{"compound": "BeGd2Ir2", "space_group": "Immm", "method": "DFT-r2SCAN", "EFG tensor eigenvalue Vzz for Ir [×10²¹ V/m²]": -40.4, "η of the EFG at Ir": 0.51}
{"compound": "Cs4OsO6", "space_group": "R-3c", "method": "DFT-r2SCAN", "EFG tensor eigenvalue Vzz for Os [×10²¹ V/m²]": -2.10, "η of the EFG at Os": 0.00, "modulus of the osmium nuclear quadrupole coupling e²Qq/h [MHz]": 43.7, "highest Os NQR frequency [MHz]": 21.9}
{"compound": "GeIrY", "space_group": "Pnma", "method": "DFT-r2SCAN", "EFG tensor eigenvalue Vzz for Ir [×10²¹ V/m²]": 13.6, "η of the EFG at Ir": 0.88, "modulus of the iridium nuclear quadrupole coupling e²Qq/h [MHz]": 269, "highest Ir NQR frequency [MHz]": 151}
{"compound": "potarite (HgPd)", "space_group": "P4/mmm", "method": "DFT-r2SCAN", "EFG tensor eigenvalue Vzz for Hg [×10²¹ V/m²]": -9.77, "η of the EFG at Hg": 0.00}